{"compound": "rhombohedral ordered Ba3As0.5P1.5", "space_group": "R3", "method": "r²SCAN", "remark": "signs depend on the cell's orientation", "second-harmonic coefficient (d33) [pm/V]": -4.54, "second-harmonic coefficient (d31) [pm/V]": -1.92, "second-harmonic coefficient (d22) [pm/V]": -1.49, "second-harmonic coefficient (d11) [pm/V]": -0.65}
{"compound": "hexagonal HoHSe", "space_group": "P-6m2", "method": "r²SCAN", "remark": "signs depend on the cell's orientation", "second-harmonic coefficient (d22) [pm/V]": -10.3}
{"compound": "ZnGaAlS4", "space_group": "I-4", "method": "r²SCAN", "remark": "signs depend on the cell's orientation", "second-harmonic coefficient (d14) [pm/V]": 11.2, "second-harmonic coefficient (d31) [pm/V]": -1.42}
{"compound": "BiVO4", "space_group": "C2", "method": "r²SCAN", "remark": "signs depend on the cell's orientation", "second-harmonic coefficient (d23) [pm/V]": -8.88, "second-harmonic coefficient (d16) [pm/V]": 4.52, "second-harmonic coefficient (d22) [pm/V]": -3.07, "second-harmonic coefficient (d14) [pm/V]": -1.33}